Simulation summary

Within HSE06-D3(BJ)//r2SCAN+rVV10, the reaction O-H* + B(OiPr)3 → O-B(OiPr)2* + iPrOH (first ligand exchange) on SiO2(101) (α-cristobalite, 4.9 single silanols/nm²) (simulation cell of area 1.63 nm²) is found to have a calculated thin-slab Eg including surface states prior to reaction of 7.75 eV, an E_HOMO − E_vac of the slab before the reaction step of -9.19 eV, a slab LUMO energy relative to vacuum before the reaction step of -1.44 eV, a calculated band gap Eg of the thin slab with surface states at the transition-state geometry of 6.40 eV, a calculated band gap of the thin slab after the reaction step (surface states included, any gas-phase product removed) of 6.87 eV and an energy of the slab's highest occupied state with respect to vacuum after reaction and desorption of any gaseous byproduct of -7.92 eV.
The etch step (*Ge)(*Si)(*SiF)SiF + F2(g) → (*Si)(*SiF)SiF2 + *GeF (F2 breaking the Si-Ge back bond; Ge in place of one of the site's Si neighbours) on dimerized Si(100)-(2×1) with one terminal Si-F bond per dimer atom (in-plane cell area of 1.18 nm²) was studied in r2SCAN+rVV10 (remark: its k-points omit Γ, so the gap may be too wide), where its calculated Eg of the thin slab before reaction, surface states included equals 1.43 eV and its calculated thin-slab band gap including surface states after the reaction step and removal of any gaseous product equals 1.63 eV.